Simulation summary

With r²SCAN+rVV10, we obtain for trigonal LaCuZnP2 (lanthanum copper zinc phosphide) in No. 156 a shear modulus μ of 38 GPa and a modulus of elasticity of 101 GPa.